Computed values

Ni1 O8 Os2 Tl1 (#147) by HSE06 -> calculated band gap 0.00 eV
Co1 Dy1 Ga1 (#62) by r2SCAN -> shear modulus 47.3 GPa, Young's modulus 119 GPa, Poisson ratio 0.26, density 9.00 g/cm³, hydrostatic bulk modulus 80.7 GPa, universal anisotropy index 0.24
Al1 Au3 Sr3 (#12) by r2SCAN -> mean Bader basin volume (Sr) 21.1 Å³, mean Bader basin volume (Au) 38.4 Å³, mean Bader basin volume (Al) 13.9 Å³
F6 Ni1 Sr1 (#148) by r2SCAN+U -> gap slope with pressure -3.6 meV/GPa, calculated gap slope with log volume 0.11 eV, calculated least direct gap slope with log volume 0.10 eV, hydrostatic bulk modulus 29.5 GPa
Cs1 Nb2 O8 U1 (#164) by HSE06 -> sizes of the largest moments within atomic spheres (U) 0.89 μB
Ce3 Cl4 O4 Pu1 (#99) by r2SCAN+U -> volume 18.9 Å³/atom
Ta2 Te6 V1 (#12) by r2SCAN+rVV10 -> states at the Fermi level 0.26 per eV per atom
Al1 C2 V4 (#63) by r2SCAN -> shear modulus 121 GPa, Young's modulus 305 GPa, Poisson ratio 0.26, density 5.36 g/cm³, hydrostatic bulk modulus 212 GPa, universal anisotropy index 0.56